Calculated properties

Crystal & Symmetry & System & Theory & Remark & Calculated minimum direct energy gap [eV] \\
\hline
Ba2ZrPbO6 & Fm-3m & on the lattice of Ba2ZrTiO6 & GW (G0W0 from PBE) & - & 4.254 \\
rhombohedral Zn$_{2}$HfSnO$_{6}$ & R3 & under biaxial strain of +2% in the (0001) plane, other dimensions fixed & HSE06@PBE & doubtful: the cells may differ in a second way, such as a distortion that only some of them made, so their differences needn't come from the stated change & 4.403 \\